We ran r2SCAN meta-GGA on trigonal GeSi$_2$ (P$\bar{3}$m1) (under biaxial strain of +0.5% in the (0001) plane) and found that its unit-cell edge length a is 3.915 angstrom, its c lattice constant is 9.518 angstrom, its calculated density is 3.386 g/cm3, its average nearest-neighbor distance ⟨d$_{NN}$⟩ is 2.375 angstrom, its shortest center-to-vertex distance in the Si coordination polyhedron is 2.344 angstrom and its longest Si bond length in the first coordination shell is 2.407 angstrom.

When rhombohedral Zn$_3$Cd$_2$Se$_3$Te$_2$ (R3m) (under biaxial strain of +0.5% in the (11$\bar{2}$0) plane) is calculated with r2SCAN meta-GGA (remark: without LO-TO splitting), the highest phonon wavenumber at q = 0 (without LO–TO splitting) is 228 1/cm.

We ran DFT (PBEsol) on trigonal Cd$_4$Hg$_2$S$_3$Se$_3$ (P3m1) and found that its C44 is 13.20 GPa, its ν$_{VRH}$ is 0.372, its v$_L$ (polycrystal) is 3.518 km s⁻¹, its v$_t$ (polycrystal) is 1.587 km s⁻¹ and its θ$_D$ from elastic constants is 178.5 K.

When trigonal AlGaAsN (P3m1) is calculated with r2SCAN meta-GGA, the calculated density is 4.653 g/cm3, the average nearest-neighbor distance ⟨d$_{NN}$⟩ is 2.059 angstrom, the unit-cell edge length a is 3.586 angstrom, the c lattice constant is 5.948 angstrom and the average of the 4 shortest interatomic distances from the N site is 2.076 angstrom.

When tetragonal InRu$_2$LuY$_2$ (I4/mmm) is calculated with r2SCAN meta-GGA, the ΔE$_f$ is -0.5 eV per atom.

We ran HSE12s on monoclinic AuCuTlRbI$_4$ (C2) ([100] axis strained uniaxially by -1%) and found that its average volume per atom is 42 Å³/atom.

We ran optB88-vdW on rock-salt lead sulphide ([110] axis strained uniaxially by -0.5%) and found that its lowest ω$_{opt}$(Γ) (< 0 if imaginary) is 39.20 1/cm.

We ran mBJ on orthorhombic HgMgS$_2$ (Pmc2$_1$) and found that its effective mass of electrons is 0.29 m_e.

We ran rVV10 on HfZr2Se3S3 (P1) and found that its maximum zone-centre vibrational frequency of the computational cell is 293.2 1/cm and its energy relative to the composition-weighted average of HfZr$_2$Se$_6$ and HfZr$_2$S$_6$ in their P$\bar{3}$1m forms is 2.242 meV per atom.

We ran OFR2 on Ta4Pd (I4/mmm) and found that its density of electronic states g(E) within roughly 0.2 eV on either side of the Fermi level is 0.992 states/eV per atom.

We ran HSE06 hybrid DFT on tetragonal Al$_3$Cu$_3$NbTa (P4mm) and found that its average volume per atom is 15 Å³/atom.

When Po3TeCl4 (Cm) is calculated with optPBE-vdW, the bulk modulus B$_0$ is 15 GPa.